{"formula": "H_i defect in amorphous Sn-Zn oxide, cation ratio Sn:Zn = 2:1", "xc": "DFT (r2SCAN)", "remark": "a learned potential made the glass; not checked against measurements; some of its traps are shallow in r2SCAN, and may ionise in a larger cell", "s.d. over sites of ΔE(hydride → OH next to two trapped electrons) for q = -1 [eV]": 0.57}